MACE-MPA-0 (machine-learned potential) gives MgZrIrCo (space group #216) a volume per atom of 16.0 Å³/atom. PBEsol gives GeSi3 (space group P-4m2) (at 1 GPa) a volume per atom of 20.4 Å³/atom.